When strontium scandium oxide (SrSc2O4) (space group Fd-3m) is calculated with r2SCAN, the enthalpy of formation is -3.58 eV atom⁻¹.

We ran r2SCAN on Ba2Pd6Si (space group Fm-3m) and found that its enthalpy of formation is -0.60 eV atom⁻¹.

We ran r2SCAN on Sr13La2Cu2Pd2Ti6O35 (space group Cm) and found that its enthalpy of formation is -2.88 eV atom⁻¹.

When MgBe2N2 (space group P-3m1) is calculated with r2SCAN, the enthalpy of formation is -1.21 eV atom⁻¹.

We ran r2SCAN+rVV10 on barium calcium telluride (BaCaTe2) (space group P6_3/mmc) and found that its enthalpy of formation is -1.97 eV atom⁻¹.

When PbAs2O6 (space group P-31m) is calculated with HSEsol, the enthalpy of formation is -1.38 eV atom⁻¹.

When the Mg-Mn-In compound Mg14MnIn (space group P-6m2) is calculated with r2SCAN, the enthalpy of formation is -0.01 eV atom⁻¹.

When lanthanum aluminum nitride (La3AlN) (space group P6_3/mmc) is calculated with r2SCAN, the enthalpy of formation is -0.85 eV atom⁻¹.